Calculated properties

LDA run on tetragonal Pd2 Ta3 in I4/mmm, #139, neutral v_{Pd}, Pd-rich case, periodic cell with 25 atoms (remark: doubtful: it includes the strain energy of another functional's geometry) finished: formation enthalpy = 2.85 eV
HSE06 run on rhombohedral ordered Sn0.25Ge0.75 in R3m, #160, neutral v_{Ge} (site 3 of 6), Ge-rich case, periodic cell with 32 atoms (remark: doubtful: it includes the strain energy of another functional's geometry) finished: formation enthalpy = 2.59 eV
r2SCAN run on monoclinic Ag5 Br2 F3 in C2/m, #12, neutral v_{Ag} (10-fold site), 30-atom cell, μi = μi(pure element) finished: formation enthalpy = 0.67 eV
LDA run on hexagonal Mg14 Ni1 Sn1 in P-6m2, #187, neutral v_{Mg} (next to 10 Mg and 2 Ni), 32-atom cell, μi = μi(pure element) (remark: doubtful: it includes the strain energy of another functional's geometry) finished: formation enthalpy = 0.60 eV
r2SCAN+D3(BJ)+SOC run on triclinic ordered In0.25Ga0.75P0.375As0.625 in P1, #1, neutral As_{Ga} (site 4 of 6), 32-atom cell, μi = μi(pure element) (remark: doubtful: it includes the strain energy of another functional's geometry) finished: formation enthalpy = 2.43 eV
PBEsol run on TiPd2Zn3 in P4mm, neutral Ti vacancy, 24-atom cell, from the pure elements finished: formation enthalpy = 1.69 eV
PET-OMat-S (machine-learned potential) run on Hf2ZrCr2N5 in R-3m, neutral N vacancy (next to 6 Cr), 40-atom cell, from the pure elements finished: formation enthalpy = 1.40 eV
PBEsol run on monoclinic Pb5 S3 Se3 Sn1 in Pm, #6, neutral Sn_{Pb} (site 2 of 5), 24-atom cell, μi = μi(pure element) finished: formation enthalpy = 0.21 eV
HSE06 run on tetragonal Ga1 Pd2 Y2 in P4/mbm, #127, neutral Pd_{Ga}, 30-atom cell, μi = μi(pure element) (remark: doubtful: it includes the strain energy of another functional's geometry) finished: formation enthalpy = -0.23 eV
optB88-vdW run on orthorhombic B1 Cu1 Ir1 in Fdd2, #43, neutral v_{Cu}, 24-atom cell, μi = μi(pure element) (remark: doubtful: it includes the strain energy of another functional's geometry) finished: formation enthalpy = 0.62 eV
HSE06 run on La3GeN in C2/m, neutral La vacancy (13-fold site), 30-atom cell, from the pure elements (remark: doubtful: it includes the strain energy of another functional's geometry) finished: formation enthalpy = 0.66 eV
PET-OMAD-S (machine-learned potential) run on HfZr3Al2C2 in P3m1, neutral C interstitial, 32-atom cell, from the pure elements finished: formation enthalpy = 0.55 eV
HSE06 run on cubic Fe6 In1 N2 Zn1 in Fm-3m, #225, neutral v_{In}, 40-atom cell, μi = μi(pure element) (remark: doubtful: it includes the strain energy of another functional's geometry) finished: formation enthalpy = 0.69 eV
r2SCAN run on orthorhombic Sn1 Zn2 Zr5 in Fmmm, #69, neutral v_{Sn}, 32-atom cell, μi = μi(pure element) (remark: doubtful: it includes the strain energy of another functional's geometry) finished: formation enthalpy = 3.81 eV
HSE06 run on tetragonal Mo1 O6 Sc2 in P42/mnm, #136, neutral v_{Sc}, 36-atom cell, μi = μi(pure element) (remark: doubtful: it includes the strain energy of another functional's geometry) finished: formation enthalpy = 13.68 eV
r2SCAN+D3(BJ)-ATM+SOC run on CaRh6Ge3Sb in P-6m2, neutral Rh vacancy (11-fold site), 33-atom cell, from the pure elements (remark: doubtful: it includes the strain energy of another functional's geometry) finished: formation enthalpy = 1.71 eV
rVV10 run on triclinic Hf4 S1 Se9 Ta1 in P1, #1, neutral Ta_{Hf} (site 3 of 4), 30-atom cell, μi = μi(pure element) finished: formation enthalpy = 1.74 eV
r2SCAN run on monoclinic Cl1 O4 Sb3 in P2/c, #13, neutral v_{O} (2-fold site), 32-atom cell, μi = μi(pure element) finished: formation enthalpy = 3.49 eV
PET-OMAD-S+D3(BJ) (machine-learned potential) run on W4MoS10 in R3m, neutral S vacancy (site 8 of 10), 45-atom cell, from the pure elements finished: formation enthalpy = 3.65 eV
PBEsol run on rhombohedral Ir1 Na1 O6 Pb2 in R3, #146, neutral Pb_{Na}, 40-atom cell, μi = μi(pure element) finished: formation enthalpy = 1.23 eV
PBEsol run on Ti2FeIr2PdAl2 in P-4m2, neutral Fe-on-Al antisite, 32-atom cell, from the pure elements finished: formation enthalpy = 1.93 eV
LDA run on triclinic N6 Zn1 in P1, #1, neutral Ag_{i}, Zn-rich case, periodic cell with 28 atoms (remark: doubtful: it includes the strain energy of another functional's geometry) finished: formation enthalpy = 2.17 eV
HSE06 run on tetragonal In1 Mg2 Pt1 Sr1 in I4mm, #107, neutral Mg_{Pt}, 25-atom cell, μi = μi(pure element) (remark: doubtful: it includes the strain energy of another functional's geometry) finished: formation enthalpy = 2.49 eV
PET-OMat-S+D3(BJ) (machine-learned potential) run on Mo4S3Se3Te2 in Cm, neutral Mo vacancy (site 1 of 4), 24-atom cell, from the pure elements finished: formation enthalpy = 5.56 eV